Simulation summary

compound, space group, system, method, remark, result
cubic Na2LiGaF6, "Fm-3m, #225", -, DFT (PBEsol), -, shear modulus (Hill average) 32.47 GPa; Young's modulus (Hill average) 82.11 GPa; elastic constant C11 99.12 GPa; elastic constant C12 37.60 GPa; elastic constant C44 33.66 GPa
tetragonal Ti2TaFe, "P4/mmm, #123", -, MACE-MPA-0 (machine-learned potential), without LO-TO splitting, highest zone-center phonon 280 cm-1
orthorhombic TaWO4, "Pmn2_1, #31", -, r2SCAN meta-GGA, -, formation energy -2.40 eV/atom
tetragonal BaSrCl4, "P4/mmm, #123", +2.4% biaxial strain parallel to (110), DFT-LDA, -, theoretical band gap 4.51 eV
MnPt5Sb, P4/mmm, -, DFT (PBEsol), -, lowest optical phonon at the zone centre (negative if imaginary) 75.36 cm⁻¹
orthorhombic MoCu3S4, "Imm2, #44", -, HSE06 hybrid DFT, doubtful: it includes the strain energy of another functional's geometry, formation energy -0.36 eV/atom
orthorhombic ThTeF2, "Pmmn, #59", -, B1WC, -, onset of strong absorption (10 per μm) 2.500 eV; reflectance at 589 nm 24.01 %; refractive index at 589 nm 2.921; extinction coefficient at 589 nm 0.001; refractive index at 193 nm 2.343; extinction coefficient at 193 nm 1.741
hexagonal IrNi5, "P-62m, #189", -, PBEsol+DMFT, -, largest lasting moment of a d shell in the paramagnet 0.284 μB; largest instantaneous moment of a d shell 1.061 μB; mass enhancement of the quasiparticles 1.750
monoclinic HfPd2Se6, "C2/m, #12", in the unit cell of PtPd2Se6, r2SCAN+rVV10, -, density of states within about 0.2 eV of the Fermi level 0.350 states/eV per atom
orthorhombic Na2CdGeS4, "Pmn2_1, #31", -, r2SCAN meta-GGA, -, median energy of the optical transitions 6.747 eV
orthorhombic Hf3TiCr2Si4, "Amm2, #38", under uniaxial strain of +2% in the [100] direction, DFT-LDA, -, density of states within about 0.2 eV of the Fermi level 0.566 states/eV per atom
InBi, P-6m2, "+2% uniaxial strain along [0001], other dimensions held", r2SCAN+D3(BJ), "doubtful: the k-mesh, or the interpolation on it, may be too coarse", "density of states within about 0.2 eV of the Fermi level 0.502 states/eV per atom; energy relative to the unstrained cell 1.025 meV/atom; uniaxial stress, positive in tension 1.556 GPa"